First-principles data

YCo2Ge2 in I4/mmm, (100) surface, 5.9 Å film
functional: DFT-r2SCAN
mean density of states in a window of roughly ±0.2 eV centred on E$_F$: 0.796 states/eV per atom

AlInO3 in P63/mmc, (10-10) surface, 11.3 Å film
functional: DFT-r2SCAN
calculated direct gap E$_g$,dir: 2.014 eV

willemite-II silicon nitride
functional: DFT (LDA)
calculated maximum bandgap in the neighbourhood of the Fermi energy: 3.922 eV
calculated E$_{LUMO}$ − E$_{HOMO}$: 3.922 eV
experiment: Si3N4 (amorphous): band gap 5.0 eV (298 K)

Mo2S3Se in P3m1, F substituting for S (site 2 of 3), 1 in 12
functional: DFT-PBEsol
remark: doubtful: it includes the strain energy of another functional's geometry
substitution energy E$_{sub}$: -0.16 eV

ordered Sb$_2$Se$_{0.5}$S$_{2.5}$, nanosheet
functional: DFT (LDA)
remark: doubtful
IP: 6.23 eV

IrRh2 in P-3m1, Ag substituting for Ir, under -1.6% of biaxial strain in the (0001) plane ({111} on the underlying cubic axes), 11.1% Ag
functional: BLYP
mean density of states in a window of roughly ±0.4 eV centred on E$_F$: 1.298 states/eV per atom

As$_2$In$_4$NP in R3m, neutral vacant indium site (VIn) (next to 1 N), 32-atom cell, from the pure elements
functional: DFT-PBEsol
E$_f$: 3.98 eV

ordered HgS$_{0.5}$Se$_{0.5}$(11$\bar{2}$0) surface in P3m1, 4.2 Å film
functional: DFT-r2SCAN
surface energy per unit area: 0.15 J/m2

AsIn$_3$Sb$_2$ in P3m1
functional: MACE-MPA-0 (machine-learned potential)
atomic volume: 34.0 Å³ per atom

rock-salt rubidium bromide(110) surface in Fm$\bar{3}$m, 19.4 Å film
functional: DFT-r2SCAN
remark: doubtful: it includes the strain energy of another functional's geometry
surface energy per unit area: 0.23 J/m2

MnNaP(100) surface in P4/nmm, 7.5 Å film
functional: DFT (LDA)
magnetic moment: 0.66 Bohr magnetons per atom

lanthanum lutetium oxide (LaLuO$_3$) in Pnma
functional: DFT-PBEsol
E$_{form}$: -3.58 eV/atom

tungsten digermanide (WGe$_2$) in I4/mmm, (110) face, 9.5 Å film
functional: DFT-PBE
surface energy per unit area: 1.65 J/m2

MoP$_2$Ti(010) surface in Imm2, 9.8 Å film
functional: DFT-PBEsol
surface energy per unit area: 2.74 J/m2

θ-Al2O3 in C2/m, (001) surface, 16.5 Å film
functional: MACE-MPA-0 (machine-learned potential)
surface energy per unit area: 1.35 J/m2
experiment: Al2O3 (phase not stated): mean surface energy 0.9 J/m²

3C-SiC in F-43m, (110) surface, 12.4 Å film, hydrogen-capped
functional: DFT-HSE06
calculated direct gap E$_g$,dir: 2.761 eV
experiment: bulk SiC (cubic, F-43m): smallest direct gap 6.0 eV (300 K)

GeS$_2$Se$_2$Sn in Pm
functional: PBE0@PBE
calculated E$_{gap}$: 1.59 eV

AgIr in P4/mmm
functional: DFT-PBE
remark: doubtful
largest atomic spin magnetic moment: 0.001 μB

AlGeHSr in P3m1, neutral vacant strontium site (VSr), 36-atom cell, from the pure elements
functional: DFT-PBEsol
E$_f$: 4.43 eV

ordered Zr$_{0.5}$Ti$_{0.5}$Si in Pmc2$_1$
functional: SevenNet-0 (machine-learned potential)
remark: without LO-TO splitting
maximum zone-center phonon frequency (no LO-TO splitting): 390 cm-1

Ba$_2$O$_6$RuTi in Fm$\bar{3}$m, vanadium atom occupying a titanium lattice site, 1 in 4
functional: DFT-r2SCAN
remark: doubtful
mean density of states in a window of roughly ±0.4 eV centred on E$_F$: 0.205 states/eV per atom
spin polarization ratio near the Fermi energy: -96.89 %
net spin magnetization integrated over the cell: 7 μB
largest atomic spin magnetic moment: 1.216 μB

C$_2$SiTa(11$\bar{2}$0) surface in P3m1, 9.6 Å film
functional: DFT-PBE
work function: 3.81 eV

AsP, slab model of the (11$\bar{2}$0) surface, about 9 Å thick, with Ge for the outermost As
functional: DFT-PBEsol
work function: 4.81 eV

HfTeS2 in P21/m, sheet, 2 layers
functional: DFT (LDA)
mean density of states in a window of roughly ±0.2 eV centred on E$_F$: 0.143 states/eV per atom